AsLiSSe [Cm]
functional: PET-OMat-S+D3(BJ) (machine-learned potential)
cell volume per atom: 19.3 A^3/atom

CaPd4Ga6 [P-6m2]
functional: LDA+SOC
mean density of states in a window of roughly ±0.4 eV centred on E<sub>F</sub>: 0.365 states/eV per atom

L12 TiPt3 [Pm-3m], Mo substituting for Pt, 1 in 24
functional: DFT-HSE06
remark: doubtful
ΔE<sub>sub</sub>: 1.18 eV

Ca3Pd2Au [Cmmm], (010) surface, 22.2 Å film
functional: DFT-HSE06
remark: doubtful: it includes the strain energy of another functional's geometry
E<sub>surf</sub>: 0.71 J/m^2

Co4Ni [Immm]
functional: LDA (VWN)
magnetic moment: 1.38 μB/atom

L21 Ni<sub>2</sub>SnTi, Ta on the Ti site, substitution level 1/8
functional: DFT-r2SCAN
unit cell dimension a: 6.077 Å
⟨d⟩ from the doped site to its 8 NNs: 2.612 Å
ΔV/V (per-atom volumes): 0.493 %

As<sub>2</sub>Ge<sub>2</sub>Te<sub>5</sub> [P-3m1], Cl on the Te site (next to 3 As), 20% Cl substitution
functional: DFT-HSE06
computed HOMO-LUMO gap: 0.000 eV

AgCo<sub>3</sub>NbNi [R3m]
functional: PET-OMat-S (machine-learned potential)
v<sub>t</sub> (polycrystal): 2.902 km s⁻¹
Debye temperature from elastic constants: 412.8 K